HSE06 predicts that Li3NpO4 in Fmmm has a largest spin moment on one atom of 1.704 μB. r²SCAN+D3(BJ)-ATM gives Mo at the As position (Mo_As) in BaMg2As2O8 in R-3 (substitution level 1/8) (remark: doubtful: differences from other cells or methods may come from unequal k-meshes, smearings or other settings) a largest spin moment on one atom of 0.509 μB. HISS predicts that Sb at the S position (Sb_S) (site 1 of 4) in Hg3Zn3S4Se2 in Pmm2 (substitution level 1/8) has a largest spin moment on one atom of 0.282 μB. PBEsol predicts that the europium iron antimonide EuFe4Sb12 in Im-3 (remark: not the ground state) has a largest spin moment on one atom of 6.762 μB. r2SCAN predicts that Cu5As2O10 in P-1 has a largest spin moment on one atom of 0.700 μB. LDA+U predicts that ilmenite-type NiTiO3 (remark: not the ground state) has a largest spin moment on one atom of 1.702 μB. In the lab, it shows an ordered moment of 2.2 μB (trigonal, for Ni, 4.2 K). r²SCAN+D3(BJ) gives the neutral In self-interstitial (In_i) in In3Al2NP4 in Cm (supercell size: 30 atoms) (remark: doubtful: the result may have an error that comes from the set-up or the analysis) a largest spin moment on one atom of 0.062 μB. r2SCAN predicts that the calcium scandium molybdenum oxide CaSc2MoO6 in R3 has a largest spin moment on one atom of 1.266 μB. HSEsol predicts that the vanadium tin oxide V3SnO8 in P2 has a largest spin moment on one atom of 1.048 μB. r²SCAN+SOC gives Th3P4-type U3Sb4 (remark: doubtful: the moment doesn't fit the electron count, so bands are partly filled on this k-mesh) a largest spin moment on one atom of 2.113 μB and a largest orbital moment on one atom, in size of 1.369 μB. In the lab, it shows an ordered moment of 2.36 μB (Th3P4 type, for U, U5-6 sites, net moment along [001]). HSE06 gives BaTaRhO6 in P312 a largest spin moment on one atom of 1.232 μB. r2SCAN predicts that the strontium iron oxide Sr2FeO3 in Immm has a largest spin moment on one atom of 3.476 μB. Measurements on Sr2FeO3 (phase not stated) find an ordered moment of 3.1 μB (for Fe). HSE06 gives the (100) surface of inverse trirutile Cr2WO6 in P42/mnm (9.1 Å film) (remark: not the ground state) a largest spin moment on one atom of 2.567 μB. DD-PBE0 predicts that a neutral I vacancy (V_I) (site 2 of 2) in RbAuI4O12 in C2 (supercell size: 36 atoms) (remark: doubtful: the result may have an error that comes from the set-up or the analysis) has a largest spin moment on one atom of 0.345 μB. HSE06 gives CsFeI2Br in C2/m a largest spin moment on one atom of 3.524 μB. PBEsol predicts that the (100) intermetallic Np2Ni2In surface in P4/mbm (10.5 Å thin film) (remark: not the ground state; doubtful: the result may have an error that comes from the set-up or the analysis) has a largest spin moment on one atom of 3.509 μB.